compound; space group; case; theory; remark; result; experiment
zinc blende aluminium arsenide; No. 216; (111)-plane biaxial strain: -1%; PBEsol; -; "hole mass (harmonic mean over directions) 0.239 m_e; energy relative to the unstrained cell 2.374 meV/atom; mean in-plane stress, positive in tension -1.632 GPa"; -
Zn3S2Se; No. 119; -; PBEsol+D3(BJ); -; hole mass (harmonic mean over directions) 0.320 m_e; -
AlB2N3; No. 119; -; revPBE; doubtful; hole mass (harmonic mean over directions) 0.785 m_e; -
c-boron nitride; -; (111)-plane biaxial strain: -2%; GLLB-SC; -; hole mass (harmonic mean over directions) 0.670 m_e; -
zinc telluride (ZnTe); No. 216; (001)-plane biaxial strain: -1%; WC; -; hole mass (harmonic mean over directions) 0.181 m_e; unstrained ZnTe (zinc blende, F-43m): hole mass = 0.6 m_e (single value)
strontium difluoride (SrF2); No. 225; using the HgF2 cell parameters; PBEsol+D3(BJ); doubtful; hole mass (harmonic mean over directions) 2.872 m_e; -
zinc silicon nitride (ZnSiN2); No. 156; (0001)-plane biaxial strain: +1%; mBJ; -; hole mass (harmonic mean over directions) 0.855 m_e; -
cubic aluminium antimonide; -; under +5.4% shear between [001] and [110]; PW91; -; hole mass (harmonic mean over directions) 0.182 m_e; unstrained AlSb (F-43m): hole mass = 0.4 m_e
CsAu3Se2; No. 164; -; r2SCAN; -; hole mass (harmonic mean over directions) 0.589 m_e; -
InB3N4; P-43m; +0.75% biaxial strain in the (001) plane; PBE; -; "hole mass (harmonic mean over directions) 0.966 m_e; energy relative to the unstrained cell 1.244 meV/atom; mean in-plane stress, positive in tension 3.480 GPa"; -
ZrCO4; No. 141; -; PBEsol; -; "hole mass (harmonic mean over directions) 2.168 m_e; shear modulus (Hill average) 112.4 GPa; Young's modulus (Hill average) 287.6 GPa; elastic constant C11 391.4 GPa; elastic constant C12 28.37 GPa"; -
BaSrNBr; No. 10; -; GLLB-SC; doubtful; hole mass (harmonic mean over directions) 1.766 m_e; -